Calculated properties

Calculations on the reaction Ir(EtCp)(cod)* → Ir(cyclo[CCH2CH2CHCHCH2CH2CH])(EtCp)* + H* on Ir(111) precovered with 7.4 O per nm² (1.61 nm² cell, cod: 1,5-cyclooctadiene) with r2SCAN+rVV10//rev-vdW-DF2 (remark: the same calculation in rev-vdW-DF2 missed its lab check on clean surfaces' barriers; it binds differently on the clean surface) yield an energy of the transition state less that on the clean surface, both relative to the gas of 0.71 eV. With RPBE//rev-vdW-DF2, we obtain for the reaction MoO2Br2* → MoO2Br* + Br* on Mo(110) precovered with 14.3 Zn per nm² (1.12 nm² cell) (remark: the barrier may be far too high, as the path may not begin at the reactant's lowest pose; DFT didn't follow the whole path; it binds differently on the clean surface) an energy of the transition state less that on the clean surface, both relative to the gas of 3.40 eV. With rev-vdW-DF2, we obtain for the reaction Cu(dmap)2* → Cu(CH3N(CH3)CH2CH(CH2)O)(dmap)* + H* on Al-terminated θ-CuAl2(001) precovered with 1.1 dmap per nm² (1.83 nm² cell, dmap: 1-dimethylamino-2-propoxide) (remark: this method missed its lab check on clean surfaces' barriers; the surface itself rearranges; it binds differently on the clean surface) an energy of the transition state less that on the clean surface, both relative to the gas of 0.45 eV. With optB88-vdW//rev-vdW-DF2, we obtain for the reaction Ru(C6H6)(chd)* + O* → Ru(cyclo[CH2CHCHCHCHCH])(C6H6)* + OH* on Ru(0001) precovered with 7.5 O per nm² (1.59 nm² cell, chd: 1,3-cyclohexadiene) (remark: the same calculation in rev-vdW-DF2 missed its lab check on clean surfaces' barriers; the clean surface's cell may differ in width) an energy of the transition state less that on the clean surface, both relative to the gas of 0.34 eV. Calculations on the reaction RhCp(CO)2* + O* → Rh(CO)2* + cyclo[CH(O)CHCHCHCH]* on Rh(111) precovered with 10.2 O per nm² (1.57 nm² surface supercell) with optB88-vdW//rev-vdW-DF2 (remark: the same calculation in rev-vdW-DF2 missed its lab check on clean surfaces' barriers; the barrier may be far too high, as the path may not begin at the reactant's lowest pose; the layer rearranges into a higher form than its reference, and a lower one may exist; the barrier may be too low, as DFT didn't follow the whole path; only an estimate, as no saddle converged; the clean surface's cell may differ in width; the clean surface's value is doubtful) yield an energy of the transition state less that on the clean surface, both relative to the gas of 2.75 eV. With rev-vdW-DF2, we obtain for SiH2I2(ads) → SiHI2(ads) + H(ads) on MoSi2(112) (tetragonal, Si termination, O precoverage 12.1 nm⁻²) (1.24 nm² surface supercell) (remark: this method missed its lab check on clean surfaces' barriers; the layer has a lower arrangement that the search missed; the surface itself rearranges; may include a further rebuilding of the surface; it binds differently on the clean surface) an energy of the transition state less that on the clean surface, both relative to the gas of 0.75 eV. Calculations on the reaction SiH2Cl2* → SiH2Cl* + Cl* on Co/Si-terminated CoSi(100) precovered with 8.5 Cl per nm² (1.17 nm² surface supercell) with RPBE//rev-vdW-DF2 (remark: the layer rearranges into a higher form than its reference, and a lower one may exist; it binds differently on the clean surface) yield an energy of the transition state less that on the clean surface, both relative to the gas of 4.75 eV.